DFT results

## Al3Ni2Ru4Ti3 (space group P3m1, #156)
LAK results
remark: doubtful: it includes the strain energy of another functional's geometry
energy relative to the P-3m1 ordering with 67% unlike pairs: 4.802 meV atom⁻¹